Within r²SCAN+rVV10, CuAu(101) on C-ended WC(0001) (tungsten carbide structure) is found to have a work of separation of 3.39 J/m^2, a work of adhesion (lesser of the work of separation and twice the metal surface energy) of 2.81 J/m^2, a Young–Dupré contact angle of 0 degrees and a separation between the metal and substrate slabs of 1.58 Å.

C2/m Nb2Se(001) on Fm-3m Cu(110) was studied in r²SCAN+rVV10, where its work of separation equals 1.85 J/m^2, its minimum atom–atom distance between film and substrate equals 2.31 Å and its work function of the film minus that of the substrate equals -0.880 eV.

Pm-3m KMgH3(110) on Pm-3m BaSnO3(110), fit 4 was studied in r²SCAN+rVV10, where its work of separation equals 1.54 J/m^2, its minimum atom–atom distance between film and substrate equals 0.993 Å and its interface dipole potential equals -1.01 eV.

Fm-3m HfB12(110) on Fm-3m Al(111), fit 2 was studied in r²SCAN+rVV10, where its work of separation equals 2.54 J/m^2, its minimum atom–atom distance between film and substrate equals 2.17 Å and its work function of the film minus that of the substrate equals 0.366 eV.

Within r²SCAN+rVV10, a film of hexagonal Hf(0001) on bct In(101) is found to have a work of separation of 2.72 J/m^2, a minimum atom–atom distance between film and substrate of 3.08 Å and a work function of the film minus that of the substrate of 0.658 eV.

Within r²SCAN+rVV10, a film of hexagonal BaAg5(10-10) on cubic TaN(100) is found to have a work of separation of 1.32 J/m^2, a minimum atom–atom distance between film and substrate of 2.41 Å and a work function of the film minus that of the substrate of 1.05 eV.

Fm-3m Rb2O(111) on P42/mnm MgF2(101) was studied in r²SCAN+rVV10, where its work of separation equals 0.194 J/m^2, its minimum atom–atom distance between film and substrate equals 3.02 Å and its interface dipole potential equals -0.393 eV.

Within r²SCAN+rVV10, a film of cubic BN(110) on tetragonal BaO2(001) is found to have a work of separation of 0.727 J/m^2, a minimum atom–atom distance between film and substrate of 2.46 Å and an interface dipole potential of 0.838 eV.

a film of face-centered cubic Pt(100) on cubic Laves phase PrMg2(100) was studied in r²SCAN+rVV10, where its work of separation equals 4.49 J/m^2, its minimum atom–atom distance between film and substrate equals 2.53 Å and its work function of the film minus that of the substrate equals 2.59 eV.

a film of A15 Nb3Au(110) on fcc Cu(100), coincidence cell 3 was studied in r²SCAN+rVV10, where its work of separation equals 3.93 J/m^2, its minimum atom–atom distance between film and substrate equals 2.63 Å and its work function of the film minus that of the substrate equals -0.351 eV.

Fm-3m Ag(111) on P63/mmc Nb2AlC(0001) was studied in r²SCAN+rVV10, where its work of separation equals 3.22 J/m^2, its minimum atom–atom distance between film and substrate equals 2.70 Å and its work function of the film minus that of the substrate equals -0.425 eV.

a film of cubic TiIr3(100) on orthorhombic Sb2S3(100) was studied in r²SCAN+rVV10 (remark: this method failed a lab check: work of separation), where its work of separation equals 2.51 J/m^2.